Computed values

crystal; space group; theory; remark; energy of mixing ΔE_mix (reference states: Ge2BiSbTe5 and Ge2BiSbSe5, both in space group Cm) [meV/atom]
Ge2BiSbTe2Se3; No. 8; r2SCANh; doubtful: it includes the strain energy of another functional's geometry; -1.060
Ge2BiSbTeSe4; Cm; HSE06; doubtful: it includes the strain energy of another functional's geometry; 11.16
Ge2BiSbTe4Se; No. 8; AM05; doubtful: it includes the strain energy of another functional's geometry; -0.306